First-principles data

rev-vdW-DF2//r2SCAN+rVV10 predicts that the reaction [C5H7O2]* + Mo(CO)6 → [C5H7O2]Mo(CO)5* + CO at a full inhibitor layer of acetylacetone (enol) (bound by Hacac + NH2* → C5H7O2* + NH3; 3.4 per nm²), less one molecule per cell, on NH₂/NH-terminated amorphous Si₃N₄ (4.3 NH₂/nm², 4.3 NH/nm²) (1.16 nm² cell) (remark: not checked against measurements; an unconfirmed saddle; its edge-sharing tetrahedra may be unusually reactive; one patch of a glass that a learned potential made; the slab has a lower form) has an energy of the transition state with respect to the separated reactants of 0.69 eV and an energy barrier with respect to the adsorbed state of 1.24 eV. rev-vdW-DF2//r2SCAN+rVV10 predicts that the reaction C-H* + RuO4 → C-(RuO4·H)* at a full inhibitor layer of (dimethylamino)dimethyl(octyl)silane (bound by SiMe2(nOct)(NMe2) + H* → SiC10H23* + C2H7N; 0.7 per nm²) on amorphous SiO₂ with a methylated surface, used as a model of SiOCH, having 2.8 Si-CH₃ and 1.4 OH per square nanometer (1.45 nm² cell) (remark: not checked against measurements; an unconfirmed saddle; one patch of a glass that a learned potential made; the slab may have a lower form) has an energy of the transition state with respect to the separated reactants of 0.83 eV, an energy barrier with respect to the adsorbed state of 1.17 eV and a change in transition-state energy on inhibition, inhibited minus uninhibited, most favourable site on each surface of 0.00 eV. rev-vdW-DF2//r2SCAN+rVV10 predicts that the reaction [C6H13S]* + Hf(NMe2)4 → NMe2* + [C6H13S]Hf(NMe2)3 (Hf(NMe2)4 = tetrakis(dimethylamido)hafnium) at a full inhibitor layer of hexanethiol (bound by HexSH → C6H13S* + ½ H2; 5.7 per nm²), less one molecule per cell, on bare (0001) face of ruthenium (1.57 nm² cell) (remark: not checked against measurements; from a constrained structure, not a true saddle) has an energy of the transition state with respect to the separated reactants of 4.61 eV and an energy barrier with respect to the adsorbed state of 5.26 eV. r2SCAN+rVV10 predicts that the reaction [C5H7O2]* + Hf(NMe2)4 → NMe2* + [C5H7O2]Hf(NMe2)3* (Hf(NMe2)4 = tetrakis(dimethylamido)hafnium) at a full inhibitor layer of acetylacetone (enol) (bound by Hacac + OH* → C5H7O2* + H2O; 3.3 per nm²) on amorphous HfO₂ film surface with an areal OH density of 6.7/nm² (1.19 nm² cell) (remark: not checked against measurements; from a constrained structure, not a true saddle; one patch of a glass that a learned potential made) has an energy of the transition state with respect to the separated reactants of 1.23 eV and an energy barrier with respect to the adsorbed state of 1.97 eV. r2SCAN+rVV10 gives the reaction MoCl5 → MoCl4* + Cl* at a full inhibitor layer of ethanol (bound by EtOH + OH* → C2H5O* + H2O; 5.4 per nm²), less one molecule per cell, on amorphous Al2O3 with 7.2 OH per nm² (1.11 nm² cell) (remark: not checked against measurements; from a constrained structure, not a true saddle; one patch of a glass that a learned potential made; the slab has a lower form; the true top may be higher) an energy of the transition state with respect to the separated reactants of 1.09 eV, an energy barrier with respect to the adsorbed state of 2.03 eV and a change in transition-state energy on inhibition, inhibited minus uninhibited, most favourable site on each surface of 2.85 eV. optB88-vdW//r2SCAN+rVV10 gives the reaction Mo(PhEt)2 → C16H19Mo* + H* (by C-H scission, on the surface's metal atoms; Mo(PhEt)2 = bis(ethylbenzene)molybdenum) at a full inhibitor layer of butanethiol (bound by BuSH → C4H9S* + ½ H2; 5.6 per nm²), less one molecule per cell, on clean (100) surface of TiN (1.78 nm² cell) (remark: not checked against measurements; a structure isn't fully relaxed; from a constrained structure, not a true saddle; the reference layer relaxed to a lower form) an energy of the transition state with respect to the separated reactants of 2.57 eV and a change in transition-state energy on inhibition, inhibited minus uninhibited, most favourable site on each surface of 2.68 eV. optB88-vdW//r2SCAN+rVV10 gives the reaction Ru(tmm)(CO)3 → C7H5O3Ru* + H* (by C-H scission; Ru(tmm)(CO)3 = tricarbonyl(trimethylenemethane)ruthenium) at a full inhibitor layer of (dimethylamino)trimethylsilane (bound by SiMe3(NMe2) → SiC5H14N* + ½ H2; 2.0 per nm²), less one molecule per cell, on bare W(110) (1.48 nm² cell) (remark: not checked against measurements) an energy of the transition state with respect to the separated reactants of -4.03 eV, an energy barrier with respect to the adsorbed state of 0.56 eV, a change in transition-state energy on inhibition, inhibited minus uninhibited, most favourable site on each surface of 0.56 eV and an energy change of reaction from isolated reactants to adsorbed products of -5.00 eV. RPBE//r2SCAN+rVV10 gives the reaction Zr(NMe2)4 → Zr(NMe2)3* + NMe2* (Zr(NMe2)4 = tetrakis(dimethylamido)zirconium) on bare (110) face of molybdenum (1.12 nm² cell) (remark: r2SCAN+rVV10 missed its lab check on barriers; a higher saddle may lie on the way) an energy of the transition state with respect to the separated reactants of 0.31 eV. optB88-vdW//r2SCAN+rVV10 predicts that the reaction O-H* + MoCl5 → O-MoCl4* + HCl at a full inhibitor layer of (dimethylamino)trimethylsilane (bound by SiMe3(NMe2) + H* → SiC3H9* + C2H7N; 3.9 per nm²), less one molecule per cell, on amorphous Ta₂O₅ film surface with an areal OH density of 4.7/nm² (1.27 nm² cell) (remark: not checked against measurements; from a constrained structure, not a true saddle; one patch of a glass that a learned potential made; the slab has a lower form; the true top may be higher) has an energy of the transition state with respect to the separated reactants of 0.60 eV, an energy barrier with respect to the adsorbed state of 1.28 eV and a change in transition-state energy on inhibition, inhibited minus uninhibited, most favourable site on each surface of 2.71 eV.